| Formula | Space group | Case | Functional | Remark | Result |
|---|---|---|---|---|---|
| Pb4SnS2Se3 | R3m | Bi substituting for Se (site 3 of 3), 1 in 12 | LDA | doubtful: it includes the strain energy of another functional's geometry | ΔE_sub 1.9 eV |
| ZrCoSi | P4/nmm, #129 | substitutional As on the Si site (As(Si)), 1 out of 8 | SG4 | - | mean density of states in a window of roughly ±0.4 eV centred on EF 0.711 states/eV per atom |